At the MS2 level, cubic Hf₂RuPd [Fm3̄m] shows a volume per atom of 17.2 Å^3/atom.

At the PET-OMAD-S (machine-learned potential) level, orthorhombic HgZn₂Sn₂Te₅ [Imm2] shows a volume per atom of 26.7 Å^3/atom.

At the r²SCAN+SOC level, orthorhombic Ba₂BeAs₂ [Cmc2₁] shows a volume per atom of 30.8 Å^3/atom.

At the GGA-PBEsol level, rhombohedral Al₇P₃As₃Sb [R3m] shows a volume per atom of 22.6 Å^3/atom.

According to r²SCAN, LaZn3Si [Fmm2] has a volume per atom of 18.7 Å^3/atom.

According to PET-OMat-S+D3(BJ) (machine-learned potential), tetragonal KAg₂PTe₄ [I4̄2m] (remark: doubtful: it relaxed to a cell whose proportions differ from the given one's by over 8%) has a volume per atom of 30.4 Å^3/atom.

At the TM level, TiNbCN [Pmm2] shows a volume per atom of 10.7 Å^3/atom.

At the r²SCAN level, trigonal CaCd₇O₈ [P3m1] shows a volume per atom of 16.4 Å^3/atom.